Q: What does r2SCAN+U give for C4 K1 Ni3 O12 [R32]?
A: The site moments (Ni) is 1.66 μB.

Task: estimate the DFT-r2SCAN result for TiNi6Al5 [Immm].
Answer: mean Bader charge (Ti) 1.42 e, mean Bader charge (Ni) -1.72 e and mean Bader charge (Al) 1.78 e

Q: What does DFT-r2SCAN give for Bi1 La2 O5 [P2_1/c]?
A: The mean Bader basin volume (La) is 18.6 Å³, the mean Bader basin volume (Bi) is 17.4 Å³ and the mean Bader basin volume (O) is 14.8 Å³.

Task: estimate the r2SCAN shifted to the HSE06 gap result for gadolinium oxycarbodiimide [P6_3/mmc].
Answer: onset of direct absorption at 1 per μm 5.13 eV, calculated onset above band gap 0.04 eV, onset of direct absorption at 10 per μm 5.47 eV, direct absorption at 589 nm 0.00 per μm and efficiency of an ideal solar cell 0.5 μm thick by direct absorption 0.0 %

Task: estimate the DFT-r2SCAN result for Mg1 Sc1 Tl2 [P4/mmm].
Answer: reflectance (450 nm) 57 %, reflectance (550 nm) 66 %, reflectance (633 nm) 68 % and reflectance (650 nm) 69 %

Task: estimate the r2SCAN+U shifted to the HSE06 gap result for Ce1 F6 Na2 Rb1 [R3].
Answer: onset of direct absorption at 1 per μm 6.17 eV, calculated onset above band gap 1.80 eV, onset of direct absorption at 10 per μm 6.61 eV, direct absorption at 589 nm 0.00 per μm and efficiency of an ideal solar cell 0.5 μm thick by direct absorption 0.0 %

Task: estimate the DFT-r2SCAN result for Ga3 Mg1 Zn2 [Cmmm].
Answer: formation energy 0.01 eV per atom

Task: estimate the r2SCAN+rVV10 result for S4 Sn1 Ti1 [P2/m].
Answer: permittivity at 633 nm (ε1) 10 and permittivity at 633 nm (ε2) 8.6

Task: estimate the DFT-r2SCAN result for Bi1 O6 Sb1 Sc1 [P-31c].
Answer: width of hyperbolic range 0.09 eV and mean interband ε2 from 800 to 2500 nm 0.74

Q: What does DFT-r2SCAN give for Cr1 La2 Sc1 Se6 [P2_1/c]?
A: The Curie temperature is 13 K, the mean field temperature is 18 K, the Curie Weiss temperature is 18 K, the magnon bandwidth is 4.7 meV, the spin wave stiffness is 20 meV Å² and the exchange stiffness is 0.10 pJ/m.

Q: What does DFT-r2SCAN give for BaCu2Ag [R-3m]?
A: The reflectance (450 nm) is 51 %, the reflectance (550 nm) is 49 %, the reflectance (633 nm) is 58 % and the reflectance (650 nm) is 58 %.

Task: estimate the r2SCAN+rVV10 result for PtP2S6 [R3].
Answer: elastic constant (C15) 3.1 GPa